Computed values

GaS in P-3m1; r2SCAN; ρ 3.72 g/cc; E<sub>hull</sub> (compound itself excluded from the hull) 7 meV atom⁻¹; E<sub>coh</sub> 3.67 eV per atom [lab value: GaS (P63/mmc): density = 3.86 g/cm³ (298 K)]
BiCdO<sub>3</sub> in R3; r2SCAN; ρ 8.47 g/cc; E<sub>hull</sub> (compound itself excluded from the hull) 5 meV atom⁻¹; E<sub>coh</sub> 3.54 eV per atom
β-WB in Cmcm, spin-orbit: if heavy; Eliashberg theory (on r2SCAN's linear response, with PBEsol's spin-orbit correction); ξ<sub>0</sub> (clean limit, r2SCAN + any SOC correction) 92 nm; r2SCAN pairing gap variation over the Fermi surface, with spin-orbit correction if any 47 %; r2SCAN λ⟨ω²⟩ with spin-orbit correction where applied 901 meV²
K<sub>4</sub>Sn<sub>2</sub>Sb<sub>2</sub>BrCl(11-23) surface in R3m; r2SCAN+rVV10 (remark: may be polar); γ<sub>surf</sub> 0.47 J m-2
CdAlSbSe in Pmn2<sub>1</sub>; r2SCAN+rVV10; volume 28.5 Å3/atom
Fe2CoAs2P4 in P-1, gap: G0W0, wavelength: 248, thickness: 500; r2SCAN with independent particles and G0W0's gap, at long wavelengths; long-wavelength refractive index (IPA) 4.60; independent-particle birefringence Δn in the long-wavelength limit 0.223
Sc<sub>4</sub>Mo<sub>3</sub> in R-3; r2SCAN; formation energy 0.15 eV per atom
TlPb<sub>2</sub>InSe<sub>4</sub>(101) surface in C2/m; r2SCAN; γ<sub>surf</sub> 0.21 J m-2